Simulation summary

Compound  Symmetry  Method  Result
Ta6MoW4Co  Imm2  r²SCAN  ρ 16.70 g/cm³; nearest-neighbor distance averaged over all atoms 2.756 Å; lattice parameter a 4.528 Å; lattice parameter b 6.394 Å; c-axis lattice parameter 13.57 Å; mean separation ⟨d⟩ between molybdenum and its 8 closest neighbors 2.771 Å
Pd6Ti2HfMg3  Cmmm  PBEsol  ρ 8.446 g/cm³; nearest-neighbor distance averaged over all atoms 2.703 Å; lattice parameter a 4.432 Å; lattice parameter b 13.29 Å; c-axis lattice parameter 6.581 Å; mean separation ⟨d⟩ between hafnium and its 8 closest neighbors 2.731 Å